## K$_{3}$Sb$_{2}$Cl$_{9}$ (P321, #150), biaxially strained by -1.5% in the (0001) plane
MACE-MPA-0 (machine-learned potential) results
energy relative to the unstrained structure: 0.768 meV atom⁻¹
half-trace of the in-plane stress tensor (compression negative): -0.244 GPa